Simulation summary

formula & symmetry & case & method & result & expt. \\
\hline
NaSb & P4/mmm & +1% biaxial strain in the (001) plane & DFT (PBEsol) & a 3.270 Å; lattice parameter c 4.788 Å; crystal density 4.695 g/cm³; average nearest-neighbor distance 3.270 Å; min. Sb–1NN distance 3.270 Å; distance from Sb to its farthest first-shell neighbor 3.328 Å & unstrained NaSb (monoclinic, P21/c): density = 4.03 g/cm³ (calculated density) \\
ordered Ge₀.₂₅Si₀.₇₅O₂ & C2 & -0.8% biaxial strain in the (100) plane & HSE06@PBE & computed minimum direct band gap 6.747 eV & - \\